Simulation summary

Compound & Space group & System & Functional & Remark & Result \\
\hline
rocksalt ScN & - & +2.4% equibiaxial strain in (001) & WC & - & strain energy 17.72 meV per atom; mean biaxial stress (tension positive) 9.765 GPa \\
TiMo$_7$ & #12 & ε = -3% along [001], all other strain components zero & EAM (force field) & - & strain energy 18.26 meV per atom; uniaxial stress (tension positive) -12.99 GPa \\
La2Ti2O7 & Cmc21 & +2.4% shear strain between [010] and [100] & DFT-r2SCAN & - & strain energy 1.738 meV per atom; τ$_{shear}$ 1.816 GPa \\
V$_2$H & #141 & -2% equibiaxial strain in (001) & MACE-MPA-0 (machine-learned potential) & - & strain energy 6.688 meV per atom; mean biaxial stress (tension positive) -5.417 GPa \\
lonsdaleite (C) & #194 & +2% equibiaxial strain in (0001) & MACE-MPA-0 (machine-learned potential) & - & strain energy 17.60 meV per atom; mean biaxial stress (tension positive) 23.76 GPa \\
Sn3Ge5 & Pm & +1% biaxial strain in the (001) plane, other dimensions held & PET-OMAD-S (machine-learned potential) & - & strain energy 1.948 meV per atom; mean biaxial stress (tension positive) 1.114 GPa \\
HfZrNbN$_3$ & #156 & +1.5% axial strain in the [0001] direction & DFT-PBE & doubtful & strain energy 2.261 meV per atom \\
Ba2TiSnO6 & P4/mmm & -1.2% uniaxial strain along [001] & PET-MAD-S 1.6 (machine-learned potential) & - & strain energy 1.655 meV per atom; uniaxial stress (tension positive) -3.304 GPa \\
Hg4SnGeSe8 & C2 & +1.2% uniaxial strain along [010] & DFT-r2SCAN & - & strain energy 0.337 meV per atom; uniaxial stress (tension positive) 0.321 GPa \\
Li$_4$TaBiV$_2$O$_{12}$ & #146 & +1.6% equibiaxial strain in (0001) & optB88-vdW & doubtful: it includes the strain energy of another functional's geometry & strain energy -0.911 meV per atom \\
PtNi$_2$ & #139 & +1.6% axial strain in the [110] direction & PET-OMat-S (machine-learned potential) & - & strain energy 1.858 meV per atom; uniaxial stress (tension positive) 2.930 GPa \\
Ta$_5$V$_2$C$_6$Si & #160 & +3% equibiaxial strain in (0001) & PET-OMat-S (machine-learned potential) & - & strain energy 27.38 meV per atom; mean biaxial stress (tension positive) 12.33 GPa \\
Ga$_5$AlAs$_6$ & #8 & +0.75% equibiaxial strain in (001) & MACE-MPA-0+D3(BJ) (machine-learned potential) & - & strain energy 1.258 meV per atom; mean biaxial stress (tension positive) 1.161 GPa \\
SiO$_2$ & #46 & +2% equibiaxial strain in (001) & CHGNet 0.3.0 (machine-learned potential) & - & strain energy 5.114 meV per atom; mean biaxial stress (tension positive) 2.144 GPa \\
ordered Mg$_{0.25}$Zn$_{0.75}$O & #156 & +2% axial strain in the [0001] direction & PET-MAD-S 1.6 (machine-learned potential) & - & strain energy 2.106 meV per atom; uniaxial stress (tension positive) 2.924 GPa \\
D022 TiAl$_3$ & #139 & +3% equibiaxial strain in (001) & DFT-PBEsol & doubtful & strain energy 21.02 meV per atom \\